a test of r2SCAN+U's magnetic order (no splitting calculated) run on CsCuCrF6 (space group Imma, no. 74) finished: average altermagnetic splitting ⟨ΔE⟩ from HSE06 = 0.000 eV
a test of r2SCAN's magnetic order (no splitting calculated) run on NiRe2O6 (space group P42/mnm, no. 136) finished: average altermagnetic splitting ⟨ΔE⟩ from HSE06 = 0.000 eV
a study of an altermagnet's splitting in HSE06 (with r2SCAN+U's k-mesh correction) run on MnGeCl4 (space group Fdd2, no. 43) finished: average altermagnetic splitting ⟨ΔE⟩ from HSE06 = 0.035 eV
a study of an altermagnet's splitting in HSE06 (with r2SCAN's k-mesh correction) run on KMn2CuAs2 (space group I41md) (remark: from a coarse k-mesh) finished: average altermagnetic splitting ⟨ΔE⟩ from HSE06 = 0.147 eV
a study of an altermagnet's splitting in HSE06 (with r2SCAN+U+rVV10's k-mesh correction) run on Fe2CrBr6 (space group Pnnm, no. 58) (remark: from a coarse k-mesh) finished: average altermagnetic splitting ⟨ΔE⟩ from HSE06 = 0.070 eV
a test of r2SCAN+U's magnetic order (no splitting calculated) run on perovskite HgMnO3 finished: average altermagnetic splitting ⟨ΔE⟩ from HSE06 = 0.000 eV
a test of r2SCAN's magnetic order (no splitting calculated) run on Sr2CuFeN2 (space group P42/mnm, no. 136) finished: average altermagnetic splitting ⟨ΔE⟩ from HSE06 = 0.000 eV
a study of an altermagnet's splitting in HSE06 (with r2SCAN+U's k-mesh correction) run on pyrite-type NiF2 (remark: from a coarse k-mesh) finished: average altermagnetic splitting ⟨ΔE⟩ from HSE06 = 0.022 eV
a study of an altermagnet's splitting in HSE06 (with r2SCAN+U's k-mesh correction) run on NiO (space group P63/mmc, no. 194) (remark: from a coarse k-mesh) finished: average altermagnetic splitting ⟨ΔE⟩ from HSE06 = 0.100 eV
a test of r2SCAN+U+rVV10's magnetic order (no splitting calculated) run on K2NiCl5 (space group P4/mmm, no. 123) finished: average altermagnetic splitting ⟨ΔE⟩ from HSE06 = 0.000 eV
a study of an altermagnet's splitting in HSE06 (with r2SCAN+U's k-mesh correction) run on Fe2O(PO4) (space group P4122, no. 91) (remark: from a coarse k-mesh) finished: average altermagnetic splitting ⟨ΔE⟩ from HSE06 = 0.252 eV
a study of an altermagnet's splitting in HSE06 (with r2SCAN+U's k-mesh correction) run on FeO (space group P42/mmc, no. 131) (remark: from a coarse k-mesh) finished: average altermagnetic splitting ⟨ΔE⟩ from HSE06 = 0.903 eV
a test of r2SCAN's magnetic order (no splitting calculated) run on LiLaFeTe3 (space group Cmcm) finished: average altermagnetic splitting ⟨ΔE⟩ from HSE06 = 0.000 eV
a test of r2SCAN's magnetic order (no splitting calculated) run on Sr2CaReO6 (space group P21/c) finished: average altermagnetic splitting ⟨ΔE⟩ from HSE06 = 0.000 eV
a study of an altermagnet's splitting in HSE06 (with r2SCAN's k-mesh correction) run on NaMn2SbTe (space group I4mm, no. 107) finished: average altermagnetic splitting ⟨ΔE⟩ from HSE06 = 0.197 eV
a test of r2SCAN+rVV10's magnetic order (no splitting calculated) run on K2TaCl6 (space group I4/mmm, no. 139) finished: average altermagnetic splitting ⟨ΔE⟩ from HSE06 = 0.000 eV
a test of r2SCAN+rVV10's magnetic order (no splitting calculated) run on CoMnPN3 (space group P21, no. 4) finished: average altermagnetic splitting ⟨ΔE⟩ from HSE06 = 0.000 eV
a test of r2SCAN's magnetic order (no splitting calculated) run on La2CoRuO6 (space group P21/c, no. 14) finished: average altermagnetic splitting ⟨ΔE⟩ from HSE06 = 0.000 eV
a study of an altermagnet's splitting in HSE06 (with r2SCAN+U's k-mesh correction) run on CoFeO(PO4) (space group Pnma, no. 62) (remark: from a coarse k-mesh) finished: average altermagnetic splitting ⟨ΔE⟩ from HSE06 = 0.013 eV
a study of an altermagnet's splitting in HSE06 (with r2SCAN's k-mesh correction) run on RuSF3 (space group Cc, no. 9) (remark: from a coarse k-mesh) finished: average altermagnetic splitting ⟨ΔE⟩ from HSE06 = 0.049 eV
a test of r2SCAN's magnetic order (no splitting calculated) run on Mn2OCl2 (space group P-3m1, no. 164) finished: average altermagnetic splitting ⟨ΔE⟩ from HSE06 = 0.000 eV
a test of r2SCAN's magnetic order (no splitting calculated) run on NiTc2O8 (space group C2/c, no. 15) finished: average altermagnetic splitting ⟨ΔE⟩ from HSE06 = 0.000 eV
a study of an altermagnet's splitting in HSE06 (with r2SCAN's k-mesh correction) run on K2CuMnFeS4 (space group P4222, no. 93) finished: average altermagnetic splitting ⟨ΔE⟩ from HSE06 = 0.059 eV
a study of an altermagnet's splitting in HSE06 (with r2SCAN+U's k-mesh correction) run on KCoO2 (space group I-42d, no. 122) (remark: from a coarse k-mesh) finished: average altermagnetic splitting ⟨ΔE⟩ from HSE06 = 0.014 eV